Relaxed structures from a DFT study of the reaction O-Al(NMe2)2* + NH3 → O-Al(NH2)(NMe2)* + HNMe2 (co-reactant's ligand exchange; following O-H* + Al(NMe2)3 → O-Al(NMe2)2* + HNMe2; the grafted Al is bonded to one O and one OH of the surface) on α-cristobalite SiO2(101) with 4.9 single silanols per nm²

They can include metastable forms, forms that only their symmetry keeps from distorting, and reference structures, such as a clean host or a free molecule. Many lattices were held, and may come from another functional. Learned potentials proposed many of the starting structures, and made any amorphous part.

A slab (1 Al, 2 C, 23 H, 2 N, 64 O and 32 Si atoms), relaxed in r2SCAN+rVV10 with the first 40 atoms held:
124
Lattice="12.8567 0 0 -2.0524 12.6918 0 0 0 25" pbc="T T F"
H 7.08 2.814 6
H 3.353 5.987 6
H -0.375 9.16 6
H 8.755 12.333 6
H 1.73 0.184 6.474
H 10.859 3.357 6.474
H 7.132 6.53 6.474
H 3.405 9.703 6.474
O 5.86 1.102 7.332
O 2.133 4.275 7.332
O 11.262 7.448 7.332
O 7.535 10.621 7.332
Si 6.589 2.542 7.355
Si 2.862 5.715 7.355
Si -0.866 8.888 7.355
Si 8.264 12.061 7.355
Si 2.254 0.295 7.843
O 9.267 0.518 7.774
Si 11.383 3.467 7.843
O 5.539 3.691 7.774
Si 7.656 6.64 7.843
O 1.812 6.864 7.774
Si 3.929 9.813 7.843
O 10.941 10.037 7.774
O 0 2.816 7.898
O 9.129 5.989 7.898
O 5.402 9.162 7.898
O 1.675 12.335 7.898
Si 5.232 0.017 8.345
O 2.383 1.84 8.29
Si 1.505 3.19 8.345
O 11.512 5.013 8.29
Si 10.634 6.363 8.345
O 7.785 8.186 8.29
Si 6.907 9.536 8.345
O 4.058 11.358 8.29
O 7.806 2.577 8.414
O 4.078 5.75 8.414
O 0.351 8.923 8.414
O 9.481 12.096 8.414
Si 9.107 1.72 8.854
O 10.407 2.676 8.867
Si 5.378 4.893 8.855
O 6.681 5.849 8.864
Si 1.651 8.063 8.852
O 2.953 9.021 8.865
Si 10.782 11.236 8.855
O -0.776 12.196 8.864
O 5.227 0.679 9.817
O 1.517 3.836 9.82
O 10.65 7.007 9.823
O 6.927 10.188 9.821
O 1.462 7.457 10.336
O 10.593 10.65 10.348
O 8.93 1.146 10.362
O 5.193 4.335 10.361
Si 4.514 0.47 11.249
O 9.172 5.362 11.24
O 5.447 8.529 11.219
O 1.684 11.747 11.231
O 0.039 2.203 11.251
Si 0.837 3.616 11.262
Si 9.965 6.777 11.26
Si 6.248 9.932 11.253
O 3.542 1.701 11.598
O -0.18 4.838 11.57
O 8.948 7.992 11.58
O 5.219 11.143 11.583
Si 9.398 1.377 11.899
Si 5.64 4.558 11.904
Si 1.918 7.72 11.869
Si 11.068 10.877 11.885
O 10.86 0.781 12.2
O 7.112 3.949 12.172
O 3.387 7.11 12.154
O 2.048 9.294 12.165
O -0.325 10.267 12.155
O -1.684 12.45 12.225
O 9.477 2.941 12.273
O 5.769 6.128 12.275
O 5.721 0.49 12.352
Si 12.424 1.146 12.396
O 1.984 3.657 12.396
Si 8.66 4.33 12.388
O 11.115 6.801 12.398
Si 4.93 7.501 12.376
O 7.395 9.97 12.392
Si 1.228 10.677 12.384
Si -0.406 5.947 12.732
Si 8.726 9.108 12.737
Si 4.983 12.318 12.651
O 8.322 0.571 12.831
Si 3.301 2.792 12.793
O 0.854 6.957 12.825
O 9.993 10.107 12.828
O 4.585 3.789 12.85
O 8.913 5.015 13.847
O 5.171 8.235 13.818
O 1.58 11.294 13.803
O -0.147 1.8 13.858
O -0.752 5.214 14.146
O 4.546 11.574 14.098
H 0.779 1.773 14.155
O 2.956 2.097 14.195
H 9.829 4.981 14.164
H 6.073 8.172 14.165
O 8.369 8.38 14.151
H -0.31 4.378 14.338
H 8.752 7.51 14.313
H 4.897 10.681 14.273
H 3.654 1.532 14.699
Al 2.785 11.617 14.994
H 1.686 8.958 15.164
H 5.617 1.237 15.44
N 4.777 0.677 15.546
H 3.099 8.161 15.876
C 2.368 8.973 16.018
N 3.016 10.265 16.134
H 4.476 0.815 16.506
H 1.78 8.732 16.918
H 4.706 9.561 17.211
C 3.906 10.319 17.273
H 4.388 11.3 17.349
H 3.374 10.14 18.222

A slab (1 Al, 2 C, 23 H, 2 N, 64 O and 32 Si atoms), relaxed in r2SCAN+rVV10 with the first 40 atoms held:
124
Lattice="12.8567 0 0 -2.0524 12.6918 0 0 0 25" pbc="T T F"
H 7.08 2.814 6
H 3.353 5.987 6
H -0.375 9.16 6
H 8.755 12.333 6
H 1.73 0.184 6.474
H 10.859 3.357 6.474
H 7.132 6.53 6.474
H 3.405 9.703 6.474
O 5.86 1.102 7.332
O 2.133 4.275 7.332
O 11.262 7.448 7.332
O 7.535 10.621 7.332
Si 6.589 2.542 7.355
Si 2.862 5.715 7.355
Si -0.866 8.888 7.355
Si 8.264 12.061 7.355
Si 2.254 0.295 7.843
O 9.267 0.518 7.774
Si 11.383 3.467 7.843
O 5.539 3.691 7.774
Si 7.656 6.64 7.843
O 1.812 6.864 7.774
Si 3.929 9.813 7.843
O 10.941 10.037 7.774
O 0 2.816 7.898
O 9.129 5.989 7.898
O 5.402 9.162 7.898
O 1.675 12.335 7.898
Si 5.232 0.017 8.345
O 2.383 1.84 8.29
Si 1.505 3.19 8.345
O 11.512 5.013 8.29
Si 10.634 6.363 8.345
O 7.785 8.186 8.29
Si 6.907 9.536 8.345
O 4.058 11.358 8.29
O 7.806 2.577 8.414
O 4.078 5.75 8.414
O 0.351 8.923 8.414
O 9.481 12.096 8.414
Si 1.644 8.061 8.844
Si 9.107 1.721 8.852
O 10.409 2.674 8.867
Si 5.378 4.898 8.863
O 6.686 5.845 8.862
O 2.951 9.015 8.868
Si 10.782 11.238 8.851
O -0.774 12.195 8.864
O 5.251 0.664 9.823
O 1.548 3.815 9.834
O 10.644 7.006 9.825
O 6.954 10.15 9.836
O 1.388 7.427 10.304
O 10.591 10.657 10.343
O 8.922 1.146 10.358
O 5.184 4.398 10.388
O 0.065 2.16 11.225
O 9.209 5.336 11.249
O 5.486 8.468 11.24
O 1.721 11.687 11.201
Si 4.549 0.411 11.252
Si 0.876 3.564 11.275
Si 9.987 6.758 11.274
Si 6.294 9.865 11.274
O 3.576 1.633 11.62
O -0.138 4.778 11.6
O 8.969 7.96 11.631
O 5.269 11.094 11.579
Si 1.904 7.65 11.817
Si 9.408 1.366 11.889
Si 5.637 4.594 11.937
Si 11.087 10.868 11.872
O 3.369 7.006 12
O 2.069 9.222 12.123
O -0.308 10.23 12.103
O 10.873 0.759 12.156
O 7.111 3.972 12.151
O -1.645 12.437 12.236
O 9.471 2.923 12.288
Si 1.248 10.605 12.332
O 5.743 0.402 12.367
Si 12.433 1.119 12.372
O 2.002 3.546 12.438
Si 8.661 4.321 12.394
O 5.731 6.139 12.421
O 11.157 6.762 12.388
Si 4.854 7.507 12.402
O 7.422 9.901 12.43
Si 5.033 12.27 12.638
Si -0.383 5.898 12.746
O 8.351 0.543 12.827
Si 3.355 2.728 12.808
O 0.879 6.911 12.829
Si 8.787 9.085 12.793
O 10.018 10.128 12.826
O 4.601 3.759 12.854
O -0.182 1.794 13.837
O 4.934 8.335 13.786
O 1.606 11.187 13.767
O 8.864 4.998 13.859
O 4.664 11.471 14.087
H 0.723 1.728 14.178
O 3.081 2.018 14.23
H 9.775 5.096 14.169
O -0.715 5.176 14.167
H 5.107 10.602 14.155
H -0.377 4.282 14.296
H 8.258 7.564 14.337
O 8.689 8.422 14.262
H 4.178 8.724 14.348
H 3.75 1.417 14.652
Al 2.911 11.284 14.885
H 1.433 8.755 14.951
N 3.283 9.591 15.536
N 4.789 0.186 15.748
H 2.534 7.617 15.741
C 2.174 8.656 15.746
H 5.605 0.645 16.136
H 4.063 0.256 16.454
H 5.077 10.178 16.505
C 4.248 9.473 16.632
H 4.68 8.464 16.668
H 1.667 8.819 16.709
H 3.791 9.675 17.612

A slab (1 Al, 2 C, 23 H, 2 N, 64 O and 32 Si atoms), relaxed in r2SCAN+rVV10 with the first 40 atoms held:
124
Lattice="12.8567 0 0 -2.0524 12.6918 0 0 0 25" pbc="T T F"
H 7.08 2.814 6
H 3.353 5.987 6
H -0.375 9.16 6
H 8.755 12.333 6
H 1.73 0.184 6.474
H 10.859 3.357 6.474
H 7.132 6.53 6.474
H 3.405 9.703 6.474
O 5.86 1.102 7.332
O 2.133 4.275 7.332
O 11.262 7.448 7.332
O 7.535 10.621 7.332
Si 6.589 2.542 7.355
Si 2.862 5.715 7.355
Si -0.866 8.888 7.355
Si 8.264 12.061 7.355
Si 2.254 0.295 7.843
O 9.267 0.518 7.774
Si 11.383 3.467 7.843
O 5.539 3.691 7.774
Si 7.656 6.64 7.843
O 1.812 6.864 7.774
Si 3.929 9.813 7.843
O 10.941 10.037 7.774
O 0 2.816 7.898
O 9.129 5.989 7.898
O 5.402 9.162 7.898
O 1.675 12.335 7.898
Si 5.232 0.017 8.345
O 2.383 1.84 8.29
Si 1.505 3.19 8.345
O 11.512 5.013 8.29
Si 10.634 6.363 8.345
O 7.785 8.186 8.29
Si 6.907 9.536 8.345
O 4.058 11.358 8.29
O 7.806 2.577 8.414
O 4.078 5.75 8.414
O 0.351 8.923 8.414
O 9.481 12.096 8.414
Si 1.644 8.061 8.845
Si 9.107 1.721 8.853
O 10.409 2.674 8.867
Si 5.378 4.898 8.864
O 6.686 5.845 8.862
O 2.952 9.014 8.868
Si 10.781 11.238 8.851
O -0.774 12.195 8.864
O 5.252 0.664 9.822
O 1.546 3.814 9.834
O 10.644 7.006 9.824
O 6.958 10.149 9.835
O 1.388 7.435 10.309
O 10.585 10.655 10.341
O 8.924 1.149 10.361
O 5.183 4.407 10.394
Si 4.543 0.415 11.248
O 0.055 2.169 11.23
O 9.201 5.336 11.245
O 5.491 8.469 11.242
O 1.713 11.693 11.202
Si 0.873 3.568 11.276
Si 9.981 6.759 11.27
Si 6.297 9.868 11.272
O 3.575 1.644 11.605
O -0.137 4.788 11.596
O 8.963 7.961 11.623
O 5.267 11.096 11.564
Si 1.893 7.665 11.825
Si 9.401 1.369 11.895
Si 5.625 4.6 11.947
Si 11.078 10.87 11.87
O 3.359 7.021 12.014
O 2.06 9.235 12.133
O -0.318 10.233 12.1
O 10.867 0.769 12.171
O 7.102 3.986 12.167
O -1.655 12.44 12.229
O 9.455 2.925 12.298
Si 1.235 10.616 12.338
O 5.737 0.406 12.364
Si 12.43 1.123 12.378
O 1.998 3.55 12.438
Si 8.655 4.329 12.399
O 5.713 6.146 12.437
O 11.148 6.763 12.388
Si 4.846 7.517 12.4
O 7.42 9.903 12.431
Si 5.026 12.265 12.629
Si -0.389 5.903 12.745
O 8.341 0.54 12.826
Si 3.348 2.723 12.807
O 0.869 6.921 12.834
Si 8.783 9.08 12.79
O 10.01 10.128 12.825
O 4.591 3.761 12.859
O -0.169 1.79 13.843
O 4.923 8.391 13.767
O 1.579 11.211 13.77
O 8.872 5.017 13.858
H 5.014 10.556 14.117
O 4.637 11.459 14.065
H 0.741 1.727 14.171
O 3.081 1.992 14.215
H 9.786 5.082 14.17
O -0.726 5.175 14.162
H -0.371 4.288 14.298
H 8.363 7.494 14.304
O 8.68 8.402 14.252
H 4.176 8.623 14.382
H 3.735 1.332 14.62
Al 2.889 11.378 14.877
H 6.574 1.247 15.128
N 3.203 9.72 15.609
N 4.75 0.327 15.674
H 2.369 9.167 15.778
C 5.864 1.225 15.96
H 5.502 2.252 16.101
H 3.776 9.626 16.441
H 0.88 12.387 16.549
C 3.786 0.343 16.778
H 6.419 0.944 16.869
H 3.393 1.356 16.936
H 4.226 0.004 17.729

A slab (1 Al, 2 C, 23 H, 2 N, 64 O and 32 Si atoms), relaxed in r2SCAN+rVV10 with the first 40 atoms held:
124
Lattice="12.8567 0 0 -2.0524 12.6918 0 0 0 25" pbc="T T F"
H 7.08 2.814 6
H 3.353 5.987 6
H -0.375 9.16 6
H 8.755 12.333 6
H 1.73 0.184 6.474
H 10.859 3.357 6.474
H 7.132 6.53 6.474
H 3.405 9.703 6.474
O 5.86 1.102 7.332
O 2.133 4.275 7.332
O 11.262 7.448 7.332
O 7.535 10.621 7.332
Si 6.589 2.542 7.355
Si 2.862 5.715 7.355
Si -0.866 8.888 7.355
Si 8.264 12.061 7.355
Si 2.254 0.294 7.843
O 9.266 0.518 7.774
Si 11.383 3.467 7.843
O 5.539 3.691 7.774
Si 7.656 6.64 7.843
O 1.812 6.864 7.774
Si 3.929 9.813 7.843
O 10.942 10.037 7.774
O 0 2.816 7.898
O 9.129 5.989 7.898
O 5.402 9.162 7.898
O 1.675 12.335 7.898
Si 5.232 0.017 8.345
O 2.383 1.84 8.29
Si 1.505 3.19 8.345
O 11.512 5.013 8.29
Si 10.634 6.363 8.345
O 7.785 8.186 8.29
Si 6.907 9.536 8.345
O 4.058 11.358 8.29
O 7.806 2.577 8.414
O 4.078 5.75 8.414
O 0.351 8.923 8.414
O 9.48 12.096 8.414
Si 1.645 8.061 8.844
Si 9.107 1.721 8.852
O 10.409 2.674 8.867
Si 5.378 4.898 8.862
O 6.685 5.846 8.863
O 2.952 9.015 8.869
Si 10.782 11.238 8.851
O -0.774 12.196 8.865
O 5.252 0.665 9.823
O 1.548 3.815 9.834
O 10.642 7.008 9.824
O 6.951 10.151 9.836
O 1.39 7.428 10.305
O 10.592 10.655 10.343
O 8.925 1.146 10.357
O 5.184 4.392 10.386
O 0.061 2.168 11.229
O 1.722 11.691 11.201
Si 4.549 0.414 11.251
Si 0.876 3.569 11.276
O 9.201 5.346 11.252
Si 9.985 6.766 11.275
O 5.481 8.478 11.251
Si 6.294 9.872 11.277
O 3.576 1.637 11.619
O -0.135 4.786 11.601
O 8.971 7.972 11.63
O 5.273 11.103 11.585
Si 1.908 7.653 11.817
Si 9.412 1.373 11.887
Si 5.64 4.59 11.933
Si 11.091 10.871 11.871
O 3.371 7.007 12.003
O 7.113 3.964 12.149
O 2.074 9.225 12.12
O -0.306 10.232 12.104
O 10.874 0.76 12.161
O -1.641 12.441 12.228
O 9.48 2.93 12.279
Si 1.252 10.606 12.331
O 5.74 0.406 12.368
Si 12.435 1.12 12.374
O 2.003 3.55 12.438
Si 8.661 4.323 12.394
O 5.739 6.138 12.407
O 11.156 6.767 12.388
Si 4.858 7.502 12.405
O 7.424 9.909 12.432
Si 5.036 12.283 12.64
Si -0.382 5.906 12.746
O 8.35 0.559 12.828
Si 3.356 2.732 12.806
O 0.879 6.919 12.829
Si 8.79 9.094 12.795
O 10.022 10.134 12.829
O 4.603 3.762 12.853
O -0.176 1.787 13.842
O 4.947 8.301 13.805
O 1.61 11.188 13.766
O 8.858 4.99 13.863
O 4.67 11.496 14.096
H 0.731 1.724 14.177
O 3.081 2.021 14.228
H 9.768 5.099 14.173
O -0.713 5.187 14.169
H 5.134 10.641 14.188
H -0.364 4.298 14.306
O 8.697 8.432 14.265
H 4.196 8.725 14.345
H 8.223 7.599 14.353
H 3.748 1.419 14.652
H 1.457 8.751 14.931
Al 2.913 11.291 14.885
N 3.297 9.599 15.531
H 2.567 7.615 15.711
C 2.197 8.65 15.726
N 4.779 0.189 15.752
H 5.59 0.65 16.146
H 4.047 0.255 16.452
H 5.075 10.202 16.518
H 4.711 8.478 16.647
C 4.26 9.479 16.629
H 1.686 8.798 16.69
H 3.795 9.653 17.61

A slab (1 Al, 2 C, 23 H, 2 N, 64 O and 32 Si atoms), relaxed in r2SCAN+rVV10 with the first 40 atoms held:
124
Lattice="12.8567 0 0 -2.0524 12.6918 0 0 0 25" pbc="T T F"
H 7.08 2.814 6
H 3.353 5.987 6
H -0.375 9.16 6
H 8.755 12.333 6
H 1.73 0.184 6.474
H 10.859 3.357 6.474
H 7.132 6.53 6.474
H 3.405 9.703 6.474
O 5.86 1.102 7.332
O 2.133 4.275 7.332
O 11.262 7.448 7.332
O 7.535 10.621 7.332
Si 6.589 2.542 7.355
Si 2.862 5.715 7.355
Si -0.866 8.888 7.355
Si 8.264 12.061 7.355
Si 2.254 0.295 7.843
O 9.267 0.518 7.774
Si 11.383 3.467 7.843
O 5.539 3.691 7.774
Si 7.656 6.64 7.843
O 1.812 6.864 7.774
Si 3.929 9.813 7.843
O 10.941 10.037 7.774
O 0 2.816 7.898
O 9.129 5.989 7.898
O 5.402 9.162 7.898
O 1.675 12.335 7.898
Si 5.232 0.017 8.345
O 2.383 1.84 8.29
Si 1.505 3.19 8.345
O 11.512 5.013 8.29
Si 10.634 6.363 8.345
O 7.785 8.186 8.29
Si 6.907 9.536 8.345
O 4.058 11.358 8.29
O 7.806 2.577 8.414
O 4.078 5.75 8.414
O 0.351 8.923 8.414
O 9.481 12.096 8.414
Si 10.773 11.241 8.845
Si 9.107 1.72 8.852
O 10.411 2.674 8.866
Si 5.381 4.894 8.851
O 6.683 5.85 8.865
Si 1.651 8.067 8.857
O 2.955 9.02 8.866
O -0.771 12.184 8.872
O 1.529 3.8 9.836
O 10.691 7.016 9.815
O 6.948 10.181 9.82
O 5.231 0.602 9.854
O 10.486 10.688 10.335
O 8.918 1.154 10.352
O 5.21 4.327 10.354
O 1.459 7.511 10.364
O 9.312 5.249 11.171
Si 10.037 6.694 11.246
O 5.493 8.497 11.203
Si 4.646 0.375 11.346
O 0.209 2.046 11.302
Si 0.925 3.503 11.298
Si 6.288 9.908 11.261
O 1.795 11.655 11.395
O 8.961 7.842 11.6
O 5.283 11.109 11.625
O 3.646 1.598 11.698
O -0.15 4.661 11.65
Si 11.042 10.765 11.844
Si 9.452 1.322 11.873
Si 5.733 4.544 11.873
Si 1.945 7.671 11.902
O -0.338 10.125 11.885
O 10.928 0.686 12.033
O 7.208 3.927 12.086
O 3.432 7.078 12.098
O 9.582 2.878 12.297
Si 8.758 4.264 12.341
O 5.84 6.11 12.258
Si 4.973 7.47 12.35
O 5.848 0.398 12.423
Si 12.459 1.024 12.41
O 2.107 3.588 12.392
O 11.199 6.719 12.37
O 2.012 9.214 12.383
O 7.46 9.876 12.378
Si 1.134 10.577 12.408
O -1.663 12.288 12.401
Si 8.748 8.973 12.739
O 8.433 0.541 12.844
Si 3.449 2.772 12.803
O 4.712 3.771 12.849
Si -0.357 5.833 12.75
O 0.93 6.806 12.825
O 10.046 9.938 12.818
Si 5.115 12.227 12.795
O 8.971 5.018 13.778
O 5.152 8.178 13.809
O -0.21 1.714 13.868
O 1.025 11.195 13.887
H 9.874 4.974 14.131
O -0.73 5.157 14.189
H 8.635 7.303 14.212
H 6.055 8.197 14.157
O 8.413 8.243 14.157
H 4.782 10.573 14.25
O 4.987 11.515 14.242
O 3.27 2.179 14.299
H 2.424 1.737 14.45
H -0.357 4.283 14.36
H 0.332 1.23 14.535
H 0.04 8.604 14.513
H 11.196 8.2 14.797
Al -0.15 11.374 15.1
C -0.757 8.622 15.26
N 1.496 0.33 15.741
N -0.992 9.972 15.74
H 2.27 0.884 16.097
H -0.46 7.953 16.081
H 9.85 9.66 16.303
H 0.791 0.339 16.472
C 10.801 10.01 16.726
H 10.646 11.023 17.108
H 11.037 9.366 17.586
